Simulation summary

When the (110) surface plane of Ti4FePd3 (space group P4/mmm) (t_film = 10.0 Å) is calculated with EAM (force field), the surface energy is 1.57 J/m².
We ran GGA-PBEsol on In on the Zr site (InZr) in Na2ZrTeO6 (space group R-3) (sublattice concentration 1/4) (remark: doubtful: the moment doesn't fit the electron count, so bands are partly filled on this k-mesh) and found that its net spin moment of the cell is 0.839 μB and its largest spin moment on one atom is 0.054 μB.